Simulation summary

## CaCu₄SbAs in Cmmm
MS0 results
remark: doubtful: it includes the strain energy of another functional's geometry
energy of mixing from CaCu4Sb2 and CaCu4As2 in the P42/mnm structure: 11.18 meV/atom